Computed values

* Pt(111)/wz-Al0.67Sc0.33N(0001)/Pt(111) heterostructure under short-circuit conditions, 8 cation planes thick, ordered alloy with zigzag chains of the rarer cation, fcc Pt strained to fit the film, abrupt single-domain model, with Al in place of all the outermost cations at its top interface: PBEsol on r²SCAN+rVV10 geometries (remark: not checked against measurements; such voltages were far off in lab checks, mostly with the wrong sign) built-in potential at zero displacement field (top minus bottom electron barrier) -0.02 V
* a shorted capacitor of wurtzite Al0.67Sc0.33N (0001) between Al(111) electrodes, 8 cation planes thick, ordered alloy with zigzag chains of the rarer cation, fcc Al strained to fit the film, abrupt single-domain model, with 2/3 N added for each outermost cation at its top interface: r²SCAN+rVV10 (remark: not checked against measurements; an electrode reconstructed; such voltages were far off in lab checks, mostly with the wrong sign) built-in potential at zero displacement field (top minus bottom electron barrier) -0.02 V